1. a-InGaZnO4 cooled at a rate of 270 × 10¹² K/s, Ga atom (bonded to 4 O; 3.73 Å from the defect) at an O vacancy holding two H (charge +2; as one H on metal and a hydroxyl; the missing O was bonded to 2 In and 2 Ga; nearest metals Ga at 1.8 Å, In at 2.0 Å, Ga at 2.4 Å, In at 2.6 Å and In at 3.7 Å): r2SCAN (remark: such values missed their lab check; a learned potential made the glass) quadrupole interaction constant C_Q of the ⁷¹Ga nucleus 17.6 MHz, electric-field-gradient (EFG) asymmetry η 0.19